First-principles data

Task: estimate the HSE06 ΔSCF on r2SCAN+rVV10 geometries result for an N atom (in C6H17HfN2O; bonded to 2 C and Hf; accepting an H bond from O; one of 2 alike) of the adsorbed product of the step O-Hf(NEtMe)3* + H2O → O-Hf(NEtMe)2(OH)* + HNEtMe (earlier: Hf(NEtMe)4 binds at O-H and loses NEtMe as HNEtMe) on hydroxylated hexagonal La$_2$O$_3$(0001) surface at a coverage of 10.0 OH nm⁻² (coverage = 0.83/nm2) (remark: its lab check passed, but had no case like this; one of several forms of this termination; the surface is metastable, as it has a lower form; the product may have lower forms; a little less sure, as it converged slowly).
Answer: N 1s BE (vs. E$_{vac}$ of the adsorbate-free surface, one-point calibration to experiment) 400.99 eV

Task: estimate the r2SCAN molecular dynamics result for the recoil ejection of HfF from the surface of fluorinated monoclinic HfO$_2$(-111) surface with 18.3 F atoms per nm² (outward-normal kick to the whole HfF group, 3 Hf-O and 4 Hf-F bonds to the surface, Hf 1.78 Å below the highest atom, 1.31 nm² cell, 0 K) (remark: not checked against measurements; it probably comes clear as an ion, and the cost of making it neutral is counted; may be off, as the trajectory didn't conserve energy well; the threshold for a recoil of one of its atoms alone could be quite different).
Answer: minimum recoil energy for the Hf to leave as HfF$_3$ 13.5 eV

Q: What does ωB97X-D3(BJ) give for the vapor-phase conversion of NbI$_5$ and Al(C$_2$H$_5$)$_3$ into Nb(C$_2$H$_5$)I$_4$ and Al(C$_2$H$_5$)$_2$I by exchange of ligands?
A: The ΔS of reaction at 1 bar and 298 K is 6.6 J/(mol K) and the ΣZPE(products) − ΣZPE(reactants) is 4.2 kJ mol⁻¹.

Q: What does rev-vdW-DF2 give for Zn(C$_2$H$_5$)$_2$* on O-precovered Mo(110), 10.7 O nm⁻² (supercell area of 1.12 nm²) (remark: an adsorbed state may be short-lived; the layer has a lower arrangement that the search missed)?
A: The q$_{ads}$ (Bader) is 0.06 e, the work-function difference between the surface with and without the adsorbate is -0.65 eV and the maximum harmonic vibrational wavenumber of the adsorbate is 3026 cm^-1.

Q: What does r2SCAN+rVV10 give for the removal of one surface atom as CF2(g) on diamond(111), with one H on each top C atom, after replacing 4.6 H per nm² by F (0.88 nm² supercell) (remark: not checked against measurements; an upper bound)?
A: The lowest removal energy found among the sites, with any ligands supplied by the surface is 9.52 eV.

Q: What does ωB97M-V//ωB97X-D3(BJ) give for the entrance-channel complex of the gas-phase WHCl$_5$ + BH$_3$ → WH$_2$Cl$_4$ + BH$_2$Cl exchange reaction (spin singlet) (remark: not checked against measurements)?
A: The 298 K enthalpy referenced to the isolated reactants is -33.7 kJ mol⁻¹.

Task: estimate the rev-vdW-DF2 result for the reaction Ni(CH2CHCH2)(Cp)* → Ni(Cp)* + CH2CHCH2* on Ni-terminated δ-Ni2Si(100) (axes b < a < c) precovered with 4.8 I per nm² (supercell area of 1.05 nm²) (remark: a lower path may have been missed; DFT didn't follow the whole path).
Answer: stretched Ni-C bond length in the TS geometry (bond breaking) 2.50 Å, ν$_{imag}$ of the transition state (magnitude, slab frozen) 31 cm^-1, net adsorbate charge at the transition state from Bader analysis -0.23 e and zero-point energy correction to the forward activation energy -0.06 eV

Q: What does LAK on r2SCAN geometries give for an O atom (bonded to 3 Ga; 2.62 Å from the defect) at interstitial H (charge +1; as a hydroxyl; nearest metals Ga at 2.4 Å, Ga at 2.4 Å, Ga at 2.6 Å, Zn at 2.7 Å and Zn at 3.1 Å) in amorphous gallium zinc oxide with an atomic Ga:Zn ratio of 5:1 (remark: such values missed their lab check; a learned potential made the glass; the sign means little, as η is near 1)?
A: The NQCC C_Q for ¹⁷O is 4.51 MHz.